Simulation summary

Q: What does r2SCAN+rVV10 give for the reaction B-N + HF → B-F + H-N of one molecule with one B-N bond in Si28B24N54C8H10 model of amorphous SiBCN with 8 at.% hydrogen (precursor complex for attack at the B of one BN3 unit, on a typical 1.43 Å bond whose leaving N is shared by 3 B at 111° and 123° to it) (remark: the glass is a bond-switching model)?
A: The Bader charge of the attacked B is 2.26 e, the Bader charge of the leaving N is -2.26 e, the Bader charge of the molecule's F is -0.81 e and the Bader charge of the transferred H is 0.71 e.

Q: What does r2SCAN+rVV10 give for the reaction B-N + HF → B-F + H-N of one molecule with one B-N bond in non-crystalline sp² BN (product structure, from one representative bond of length 1.42 Å between the attacked B (bound to 3 N) and the departing N (bound to 3 B, at 102° and 115° to the bond)) (remark: the glass is a bond-switching model; the molecule splits at another bond first; the attacked bond doesn't fully break)?
A: The Bader charge of the attacked B is 2.36 e, the Bader charge of the leaving N is -1.98 e, the Bader charge of the molecule's F is -0.86 e and the Bader charge of the transferred H is 0.44 e.

Q: What does r2SCAN+rVV10 give for the reaction B-O + HF → B-F + H-O of one molecule with one B-O bond in borosilicate glass (BSG) with 4 B atoms per 15 Si atoms (Si30B8O72 cell) (at one 1.37 Å bond picked for a low transition state, with the attacked B bonded to 3 O, and the leaving O to 1 B and 1 Si at an angle of 125° to the bond, in the product) (remark: the glass is a bond-switching model; the attacked bond doesn't fully break)?
A: The Bader charge of the attacked B is 2.46 e, the Bader charge of the leaving O is -1.48 e, the Bader charge of the molecule's F is -0.86 e and the Bader charge of the transferred H is 0.68 e.